Simulation summary

We ran hybrid DFT (HSE06) on Ti-for-Si substitution in amorphous HfO₂ and amorphous SiO₂ sandwiched between TiN(001) electrodes with 1.7 extra O per nm² (2.8 Å from the electrode's outer plane at interface 2 (with the amorphous SiO2), at a site bonded to 4 O, 8.6×10¹³ per cm²) (remark: one site in one model; only its sign was checked against measurements) and found that its shift in electron barrier height (positive if the EWF increases) is 0.11 eV.
When substitutional Nb at the Hf site in an amorphous HfO₂ stack between TiN(001) electrodes (d = 2.1 Å from the electrode's outermost plane, interface 1, 1 N + 5 O coordination, 8.6×10¹³ cm^-2) is calculated with DFT (PBEsol) (remark: one site in one model; only its sign was checked against measurements), the shift in electron barrier height (positive if the EWF increases) is 0.07 eV.